Simulation summary

Crystal  Space group  System  Theory  Remark  Result
alpha-Al2O3  R-3c  Sn on Al's site, charge 0, spin 1/2, about C3 symmetry, nucleus: Al with 6 O at 1.85 to 2.01 Å, 4.94 Å from the atom with the most spin, mean of 3 alike  PBEsol on HSE06 geometries  this charge is never the stable one  e²qQ/h of ²⁷Al 2.55 MHz; ∫(ρ↑ − ρ↓) dV over the atom's Voronoi cell 0.001 electrons
Y3Cu4Sn4  Immm  r2SCAN structure, axes a < b < c  HSE06  -  average Fermi velocity 7.85 ×10⁵ m/s
amorphous InGaZnO4 of low density (4.75 g/cm³)  -  In atom (neighbours O at 2.04, 2.06, 2.10 and 2.10 Å; nearest metal Zn at 3.03 Å; 4.46 Å from the defect) at an O vacancy (charge +1; the missing O was bonded to 2 In and 1 Ga; nearest metals In at 1.6 Å, Ga at 1.9 Å, Zn at 2.5 Å, In at 2.8 Å and Ga at 3.0 Å)  HSE06 on r2SCAN geometries  a learned potential made the glass; this form is never the stable one in HSE06  s-orbital spin population in the atom's PAW sphere 0.003 electrons; p-projected spin density integrated over the atomic PAW sphere 0.003 electrons; d contribution to the atomic spin moment inside the PAW sphere 0.001 electrons
N_O point defect in a-HfO2 sandwiched by Ru(0001) contacts  -  1.4 Å from the outermost atomic plane of the electrode at interface 1, coordinated by 3 Hf and 1 Ru, 10.5×10¹³ cm⁻²  HSE06  one site in one model; the defect moves or rebonds away from this site; includes a wider rearrangement of the stack; run without spin; not checked against measurements  defect formation energy for electrons exchanged with the electrode Fermi level, with respect to N2 and O2 molecules 2.87 eV
the gas-phase dissociative ionization e⁻ + PH(NMe2) → P(NMe2)⁺ + H + 2 e⁻  -  -  PBE0-D3(BJ)//ωB97X-D3(BJ)  not checked against measurements  thermodynamic threshold (T = 0 K) 10.00 eV
reaction GeCl2Br(g) + e⁻ → GeClBr⁺(g) + Cl(g) + 2e⁻  -  -  r2SCAN-D4//ωB97X-D3(BJ)  not checked against measurements  thermodynamic threshold (T = 0 K) 11.91 eV
the gas-phase reaction Ga(NMe2)(OH)2 → Ga(NMe2)(OH) + OH  -  -  ωB97M-V//PBE0-D3(BJ)  not checked against measurements  bond strength as the dissociation enthalpy at T = 298 K 426.8 kJ/mol; Gibbs free energy change of the reaction at 298 K and 1 bar 380 kJ/mol; Gibbs free energy change of the reaction at 500 K and 1 bar 348 kJ/mol; Gibbs free energy change of the reaction at 700 K and 1 bar 317 kJ/mol
rutile TiO2 with 2 Al for Ti and 1 O vacancy in 8 formula units  -  lowest arrangement found, (110) film clamped to the lattice of MoO2, space group P1  r2SCAN+rVV10  not checked against measurements  total-energy difference (strained minus stress-free cell) 186.6 meV per formula unit; mean in-plane stress σ∥ (tension positive) -5.8 GPa; in-plane film strain due to the basal lattice mismatch (positive if tensile) 6.94 %; imposed in-plane lattice strain via the c-axis length (+ = tensile) -5.85 %
Be-doped rocksalt Al0.75Sc0.25N with 18.8% cation substitution and charge-compensating vacancies on 6.25% of the nitrogen sites  -  zero stress, one Al27Sc12Be9N45 special quasirandom structure (SQS)  r2SCAN+rVV10  this method missed its lab check  ΔE vs. wurtzite (B4) 115.9 meV per formula unit
aqueous cleavage of the Ge-Ge bond of GeH3-GeH3 (a cluster model of germanium) by OH⁻  -  3 extra explicit H2O, [etchant] = 1 M, direct route, no adduct  ωB97M-V/SMD//B3LYP-D4  this method missed its lab check  Gibbs free energy of association of the separated reactants into the reactant complex at 25 °C 32.5 kJ/mol; ΔG(TS1) vs. separated reactants (Ge-O forms, Ge-Ge breaks, H transfer, 25 °C) 91.7 kJ/mol; intermediate free energy referenced to the free reactants (bond broken, entering group bonded to the centre, 25 °C) 76.8 kJ/mol; TS2 free energy referenced to the free reactants (H-transfer step, T = 25 °C) 104.8 kJ/mol; free energy of the product complex with respect to the isolated reactants at 25 °C 33.6 kJ/mol
a-HfO2 (6.7 OH/nm²)  -  reaction [C6H6N]* + Ru(tmm)(CO)3 → [C6H6N]Ru(tmm)(CO)2* + CO (Ru(tmm)(CO)3 = tricarbonyl(trimethylenemethane)ruthenium) at a full inhibitor layer of aniline (bound by aniline + OH* → C6H6N* + H2O; 4.2 per nm²), simulation cell cross-section 1.19 nm²  rev-vdW-DF2//r2SCAN+rVV10  not checked against measurements; from a constrained structure, not a true saddle; one patch of a glass that a learned potential made  TS energy relative to separated reactants 3.95 eV; energy barrier with respect to the adsorbed state 4.38 eV
Si27C18O45H54 model of porous organosilicate glass (SiCOH) with two methyls for every three silicon atoms  -  reaction Si-O + NH3 → Si-NH2 + H-O of one molecule with one Si-O bond, for one representative 1.63 Å Si–O bond, attacked Si coordinated by 4 O, leaving O by 2 Si, Si–O–Si angle 137°  r2SCAN on r2SCAN+rVV10 geometries  barely checked against measurements; the glass is a bond-switching model; probably about 0.2 eV too low, to judge by coupled cluster on molecules  ΔE‡ (relative to the separated gas molecule and glass) 1.81 eV; activation energy relative to the molecule's lowest-energy state next to the bond 1.44 eV
Sn in place of one Al atom in the top plane of the Al-terminated Al3Ta(110) surface  -  -  RPBE on rescaled rev-vdW-DF2 geometries  the same calculation in rev-vdW-DF2 missed its lab check on pure metals  substitutional defect formation energy with chemical potentials from solid α-Sn and solid Al -0.01 eV; E_segr from a like site at 5.3 Å depth to this site (negative if exothermic) -1.21 eV
ScF3 (100) facet at its site of sixfold coordination  -  reaction Sc* + 3 F* + 2 Hacac(g) → Sc vacancy + ScF(acac)2(g) + 2 HF(g) at a top Sc atom (originally bonded to 6 F), 1.62 nm^2 surface supercell  RPBE//r2SCAN+rVV10  r2SCAN+rVV10 missed its lab check on which materials etch; includes a rearrangement of the surface; the vacancy's form may be peculiar to r2SCAN+rVV10  energy of the overall reaction per atom removed 3.54 eV
aqueous [Zr(NO3)(OH)3(H2O)2] complex  -  octahedral, singlet, ligand bound by 1 O; ligand, in any protonation state: nitrate  B3LYP-D4/C-PCM with 12 explicit outer waters  -  dav(Zr–O_ligand) 2.319 Å; mean zirconium–oxygen distance for coordinated OH⁻ 1.989 Å; d_avg(Zr–OH₂) 2.322 Å; number of hydrogen bonds accepted from the solute by outer-shell water molecules 6; H-bond count with outer waters (solute as acceptor) 7
reaction CpH* → (Cp)* + H* on Rh(111) precovered with 7.9 CO per nm²  -  cell cross-section 1.01 nm^2  RPBE//rev-vdW-DF2  not checked against measurements  ΔE of reaction with adsorbates at infinite separation -0.38 eV
am-Ga2O3  -  O atom (bonded to 3 Ga at 1.86 to 1.90 Å), defect-free quenched configuration #1  r²SCAN  such values missed their lab check; a learned potential made the glass  C_Q (e²qQ/h) of ¹⁷O 6.40 MHz; quadrupolar asymmetry parameter ηQ 0.41
clean (110) surface of tungsten  -  reaction [C6H4N3]H* + HfCp(NMe2)3 → [C6H4N3]Hf(C5H5)(NMe2)2* + HNMe2 (HfCp(NMe2)3 = (cyclopentadienyl)tris(dimethylamido)hafnium) at a full inhibitor layer of benzotriazole (bound by benzotriazole → C6H5N3*; 2.0 per nm²), surface cell area 1.48 nm², p = 10 Pa  transition-state theory on optB88-vdW//r2SCAN+rVV10  not checked against measurements; a spectator ligand has slipped on or left its metal; from a constrained structure, not a true saddle; with estimated vibrations  lg(r_net / s⁻¹) per site, competing pathways excluded, T = 150 °C -5.8; lg(r_net / s⁻¹) per site, competing pathways excluded, T = 250 °C -5.9; lg(r_net / s⁻¹) per site, competing pathways excluded, T = 350 °C -6.1
clean β-Si3N4(10-10) surface  -  Cl atom (in Cl2Hf; bonded to Hf, and to Si of the surface) of reacted HfCl4 (split into Cl2Hf (on N and Si) and 2 × Cl (on Si)), adsorbate coverage of 0.76 per nm²  r2SCAN ΔSCF on r2SCAN+rVV10 geometries  its lab check passed, but had no case like this; other products may be lower  Cl 2p3/2 XPS peak position on a binding-energy scale zeroed at the adsorbate-free surface's vacuum level and calibrated with one measured line 206.44 eV
PdSi  Pnma, No. 62  missing Pd atom (VPd)  RPBE + transition-state theory with r2SCAN vibrations  the same calculation in r2SCAN missed its lab check on diffusion in compounds; a lower path may exist  log10 of the defect diffusion coefficient along the a axis in cm²/s at 300 °C -18.4
bond-breaking step that turns adsorbed CH3NH into adsorbed CH3N plus hydrogen adatom on Co/Si-terminated CoSi(100)  -  -  harmonic transition-state theory on optB88-vdW//rev-vdW-DF2  the same calculation in rev-vdW-DF2 missed its lab check on barriers  decadic logarithm of the forward rate coefficient in s⁻¹ at 200 °C -0.4; decadic logarithm of the forward rate coefficient in s⁻¹ at 300 °C 2.0; decadic logarithm of the forward rate coefficient in s⁻¹ at 400 °C 3.7; log₁₀(k_−1/s⁻¹), reverse step, per site with θ = 1 for each reacting adsorbate, T = 300 °C 4.8
Mo  Im-3m, No. 229  freestanding 1.1 nm thick membrane with (100) surface orientation, made, 7 atomic planes, ordered array of 10.1 Cl adatoms per nm² on the upper surface  r²SCAN  -  relaxed interlayer spacing d_1,2 (layers numbered from the top) 1.544 Å; relaxed interlayer spacing d_2,3 (layers numbered from the top) 1.563 Å; relaxed interlayer spacing d_3,4 (layers numbered from the top) 1.568 Å
Cu(cyclo[CH2CH2CHCHCH2CHCHCH])(hfac) adsorbed on Al-terminated θ-CuAl2(001)  -  hfac: hexafluoroacetylacetonate  rev-vdW-DF2  a pose with a barely broken bond is lower; some starts fell apart, so it may be short-lived  shortest adsorbate-to-substrate Cu–Al bond distance 2.46 Å; shortest adsorbate-to-substrate C–Al bond distance 2.10 Å; shortest adsorbate-to-substrate O–Al bond distance 1.80 Å; r_max(Cu–C), adsorbate-internal bonds 2.33 Å; d_max(C-C) within the adsorbate 1.54 Å; r_max(O–C), adsorbate-internal bonds 1.42 Å
the aqueous cleavage of the Si-H bond of SiH(SiH3)2-H (a cluster model of silicon) by OH⁻  -  2 further explicit waters, etchant at 1 mol/L, associative path  LC-ωPBE-D3(BJ)/SMD//B3LYP-D4  this method missed its lab check  Gibbs free energy of association of the separated reactants into the reactant complex at 25 °C 31.3 kJ/mol; Gibbs free energy of the first transition state (Si-O bond formation) relative to the separated reactants at 25 °C 42.8 kJ/mol; ΔG(INT1, adduct) at 25 °C relative to separated reactants 29.1 kJ/mol; ΔG of the second intermediate vs. separated reactants (bond broken, new group bound to the center, 25 °C) 51.8 kJ/mol; free energy of the product complex with respect to the isolated reactants at 25 °C -54.6 kJ/mol